First-principles data

bare C54-phase TiSi₂(001), N atom (bonded to 2 Si and 2 Ti of the surface) of reacted Co(CO)3(NO) (split into C3CoO3 (on Si and Ti), N (on Si and Ti) and O (on Si and Ti)), surface concentration Γ = 0.64 nm⁻² / r²SCAN+rVV10 (remark: the thin slab distorts; the surface is metastable, as it has a lower form; other products may be lower) / nitrogen–silicon bond distance to the surface 1.76 angstrom / shortest adsorbate–surface N–Ti distance 2.06 angstrom / d_max(N–Ti_surf) 2.11 angstrom / vertical offset Δz from the highest non-H atom of the pre-adsorption surface 0.0 angstrom
cubic Rh (Fm-3m), suspended (111)-oriented film, 3.08 nm in thickness,, 14 atomic layers thick, top surface covered by an ordered oxygen overlayer at 8 atoms nm⁻² / DFT-r2SCAN (remark: not checked against measurements; for the clean film: magnetic here, unlike the bulk, perhaps spuriously) / surface binding energy per adsorbed O atom with respect to ½ O₂ (negative if favourable, not ZPE-corrected) -1.99 eV
hexagonal La₂O₃ (P-3m1), La-site Hf next to La-site Hf, minimum-energy configuration at every charge state / DFT-HSE06 (remark: depends on the cell's size; not checked against measurements) / strain derivative of the defect formation energy, dE_f/dε, for biaxial tension in the (001) plane, q = -2, EF at the VBM -46 meV/% / dE_f/dε for uniaxial stress ∥ [100] (ε > 0 in tension, q = -2, EF = E_VBM, min. over orientations) -65 meV/% / strain coefficient of the formation energy (tension positive) for uniaxial loading along [100] with free lateral relaxation, most positive over orientations, charge -2, Fermi level at EV 21 meV/%
reaction ZrI* + H* → Zr* + HI* on Al-terminated D023-ZrAl3(110) / harmonic transition-state theory on r²SCAN+rVV10//rev-vdW-DF2 (remark: the same calculation in rev-vdW-DF2 missed its lab check on barriers; no saddle was found on the path) / log10 of the forward rate constant in site⁻¹ s⁻¹ at 200 °C and unit coverages -14.8 / log10 of the forward rate constant in site⁻¹ s⁻¹ at 300 °C and unit coverages -9.6 / log10 of the forward rate constant in site⁻¹ s⁻¹ at 400 °C and unit coverages -6.0 / log10 of the site-normalized backward rate constant in s⁻¹ at unit coverages, 300 °C 12.9
wurtzite AlN (P63mc), Ca on Al's site next to Ca on Al's site, charge -1, spin 1/2, about Cs symmetry / DD-PBE0 on HSE06 geometries / net spin magnetization summed over all Al sites 0.00 electrons / net spin magnetization summed over all Ca sites 0.05 electrons / net spin magnetization summed over all N sites 0.95 electrons
an O vacancy near the interface of amorphous SiO2 on β-Ga2O3(010), 5.8 Å into the amorphous SiO2 from interface 1, at a site bonded to 2 Si / DFT-HSE06 (remark: one site in one model; includes a wider rearrangement of the stack; not converged with the cell's size; this method missed its lab check; includes rebonding) / mass-weighted structural difference between the equilibrium geometries in charge states +2 and 0 24.6 amu^½ Å
a (101) superlattice of rutile TiO2 and HfO2, 3 and 1 cation planes in turn, stress-free, space group Pc, the ideal rutile cell's axes / DFT-PBEsol (remark: not checked against measurements; the rutile cell can't hold a distortion that may lower it) / lattice parameter along the a axis 4.651 angstrom / lattice parameter b 4.665 angstrom / unit cell parameter c 3.012 angstrom / volume per formula unit 32.67 Å³ / largest absolute difference between a cell angle and 90° 0.2 deg
amorphous indium gallium zinc oxide with an atomic ratio of In:Ga:Zn = 3:2:1, O atom (bonded to 1 In and 1 Ga; to 1 In and 2 Ga without the defect; 1.40 Å from the defect) at an O vacancy with two H 2.1 and 4.1 Å away (charge +2; as one H on metal and a hydroxyl; the missing O was bonded to 1 In and 2 Ga; the metals nearest to the vacant site are Ga at 2.4 Å, In at 2.5 Å, Ga at 2.6 Å, In at 3.2 Å and In at 3.3 Å) / DFT-r2SCAN (remark: not checked against measurements; a learned potential made the glass; without the cell's charged background, about 0.2 eV higher per unit of positive charge; with the core hole its sign may differ) / ΔEB(O 1s, initial state) with respect to the pristine-film O average 0.05 eV / initial-state chemical shift of the O 1s XPS binding energy from the same atom's defect-free value -0.34 eV
F-terminated m-ZrO₂(-111) (18.0 F nm⁻²), reaction Zr* + 4 F* + 3 HCl(g) → Zr vacancy + ZrFCl3(g) + 3 HF(g) at a top Zr atom (originally bonded to 6 F; already out on the surface, 6.4 Å from its lattice site), 1.33 nm² cell of a rebuilt version of the surface / RPBE//r²SCAN+rVV10 (remark: r2SCAN+rVV10 missed its lab check on which materials etch; the surface has many rebuilt forms, and lower ones may exist; the surface is metastable, as it has a lower form) / overall reaction energy per removed atom 1.62 eV
β-Si3N4(0001) with 6.0 NH2 and 6.0 NH per nm², band of the wag of NH2 bonded to Hf and Si (mixed with the twist of NH2 bonded to Hf and Si; antisymmetric Si-N stretch of N bonded to Hf and two Si; the 2nd highest in wavenumber of 4 such; one mode per cell) at the reacting site after the step N-H* + HfI4 → N-HfI3* + HI, 1.5 nm² cell / r²SCAN+rVV10 (remark: such values missed their lab check in r2SCAN+rVV10; the product may have lower forms) / harm. freq. 1041 cm^-1
polar Pca2₁ phase of HfO₂ with 6.25 cat.% La and compensating vacancies on 1.56% of O sites, film orientation (001), biaxial strain -3%, one Hf₃₀La₂O₆₃ SQS, switching path: uniform, via tetragonal / DFT-r2SCAN (remark: not checked against measurements; the tetragonal structure is distorted) / polarization switching barrier 82.6 meV per formula unit / total energy change on polarization reversal with the dopant configuration frozen 56.7 meV per formula unit / c-axis spontaneous polarization, half the polarization change on switching 55.0 μC cm⁻²
m-ZrO₂, Zr-site Si next to O-site Cl, charge -1, on the O site with 3 Zr at 2.05 to 2.16 Å, atom: Zr with 6 O at 2.09 to 2.33 Å and 1 Cl at 2.76 Å, 2.8 Å from the defect / HSE06 ΔSCF on r²SCAN geometries (remark: such values missed their lab check, which had only other elements) / change in zirconium 3d binding energy from its perfect-crystal value -0.50 eV